C24H42As2Br2Pd (P-1, No. 2) by r2SCAN+rVV10 -> B/G 2.49, vl 3.14 km/s, transverse sound velocity 1.61 km/s, average sound speed v_avg 1.80 km/s, θD 254 K, minimum lattice thermal conductivity κ_min 0.79 W/m-K
ZnFeO(BO3) (Pmc21) by r2SCAN+U -> average electron effective mass 41.00 m_e
Tl3RhO6 (R-3, No. 148) by r2SCAN meta-GGA -> real part ε1 of the complex permittivity for 633 nm light 10, ε″(633 nm) 6.4
La3Ga4Al4 (Immm, No. 71) by r2SCAN meta-GGA -> E_f -0.65 eV/atom
CaPtAuAl2 (I4mm, No. 107) by r2SCAN meta-GGA -> E_f -0.90 eV/atom
ordered NaBa0.5Ca0.5Cl3 (R3, No. 146) by r2SCAN+rVV10 -> mh (∥ ab) 12 m_e, c-axis hole effective mass 5.8 m_e
Sb2CNH3F14 (P21/m, No. 11) by r2SCAN+rVV10 -> N–H nearest-neighbor distance 1.03 angstrom, C–F nearest-neighbor distance 1.32 angstrom, H–F nearest-neighbor distance 1.80 angstrom, Sb–F nearest-neighbor distance 1.86 angstrom
Rb2CaF4 (I4/mmm, No. 139) by r2SCAN meta-GGA -> mh (∥ ab) 24 m_e, c-axis hole effective mass 9.8 m_e
C13H13NO3S (P21) by r2SCAN+rVV10 -> theoretical band gap 3.78 eV
Zr3Nb2Ge3 (P63/mcm, No. 193) by r2SCAN meta-GGA -> E_f -0.80 eV/atom
YInGe (Cmcm, No. 63) by r2SCAN meta-GGA -> ε″ (interband, 3 eV) 18, ε″ (interband, 5 eV) 7.0
CeMo3(BO3)4 (R32, No. 155) by r2SCAN+U shifted to the HSE06 gap -> n(E ⊥ c) at 589 nm 1.88, refractive index nc at 589 nm 1.82
ordered SrPd2Sn0.5Si1.5 (P-4m2, No. 115) by r2SCAN meta-GGA -> absorption cross section per particle volume (C_abs/V) for a small sphere immersed in water, 400 to 700 nm 38 μm²/μm³, absorption cross section per particle volume (C_abs/V) for a small sphere immersed in water, 700 to 1350 nm 4.2 μm²/μm³
Sr2UNpO6 (P21/c, No. 14) by HSE06 hybrid DFT -> theoretical band gap 2.19 eV
Tl2BeF4 (thallium fluoroberyllate) (Pnma, No. 62) by r2SCAN meta-GGA -> effective mass of electrons along the crystallographic b axis 0.63 m_e, electron effective mass along [100] 0.69 m_e, electron effective mass along [001] 0.72 m_e
La6MnSb2 (P-62m) by r2SCAN+rVV10 -> number of 5s electrons per antimony atom in filled states 1.5, normalized first moment of the occupied Sb 5s projected density of states about EF -9.32 eV, number of 5p electrons per antimony atom in filled states 3.7, normalized first moment of the occupied Sb 5p projected density of states about EF -2.64 eV